DFT results

## one Y atom on substrate-free monolayer 1H-WS2 with an isolated O_S point defect in the top S sublayer
rev-vdW-DF2 on r²SCAN+rVV10 geometries results
remark: not checked against measurements
top-to-bottom penetration barrier (Eb) from the as-landed adsorbed state: 6.07 eV
through-sheet diffusion barrier from below, starting at the landing site: 4.83 eV